Simulation summary

According to rev-vdW-DF2, a 2-atom Mg cluster on α-cristobalite SiO₂(101) at 4.9 F nm⁻² (lowest total energy among the structures sampled, no cluster-surface reaction) (remark: the same calculation in r2SCAN+rVV10 missed its lab check) has an energy gain per atom on clustering of isolated adatoms (positive if clustering is favorable) of 0.02 eV, a detachment energy of one atom to an isolated adatom of 0.04 eV, a formation energy per atom relative to the bulk metal of 1.22 eV and a per-atom atomisation energy of the adsorbed cluster into gas-phase atoms, leaving the clean slab of 0.16 eV.